First-principles data

r2SCAN predicts that TiO2 (titanium dioxide) (I41/amd, tetragonal) (anatase structure, in shear on (011) along [100], other stresses relaxed) (remark: on a k-mesh that may miss the band edges) has a calculated band gap at 0% shear strain of 2.56 eV, a calculated band gap at 1.4% shear strain of 2.55 eV, a calculated band gap at 3.5% shear strain of 2.53 eV, a calculated band gap at 7% shear strain of 2.50 eV, a calculated band gap at 10.5% shear strain of 2.47 eV and a calculated band gap at 12.2% shear strain of 2.49 eV. HSE06 on r²SCAN geometries predicts that InP (indium phosphide) (P63mc, hexagonal) (wurtzite structure, in tension along [0001], other stresses relaxed) (remark: on a coarse k-mesh that may miss the band edges) has an energy gap Eg at the strain of maximum r2SCAN stress of 0.18 eV.